Calculations on I incorporated on the Te sublattice (site 2 of 2) in Ag2SSnTe3Zn in Cm, No. 8 (1-in-12 replacement) with MACE-MPA-0 (machine-learned potential) yield a ΔE_sub of -0.24 eV.